First-principles data

uncoated hexagonal La2O3 (0001), ordered monolayer of the carboxylic acid C13H26O2 (R-COOH → RCOO* + H*, R = dodecyl, H* on a surface anion), 2.99 molecules/nm², 2 per cell / optB88-vdW on rev-vdW-DF2 geometries (remark: this kind of calculation missed its lab check; such changes were mostly too negative; includes a rearrangement of the surface) / change in work function after coating, taken as the vacuum-level step with band bending neglected: -0.92 eV
monoclinic HfO2 in P21/c, C on O's site next to Ca on Hf's site, charge -1, spin 1/2, on the O site with 3 Hf at a mean 2.08 Å, about C1 symmetry, nucleus: Ca with 6 O at 2.20 to 2.41 Å, part of the defect, 2.93 Å from the atom with the most spin / hybrid DFT (HSE06) (remark: the isotropic part lacks core polarization) / A_iso(⁴³Ca): 0.76 MHz / anisotropic ⁴³Ca hyperfine constant b (A∥ = a + 2b): -0.07 MHz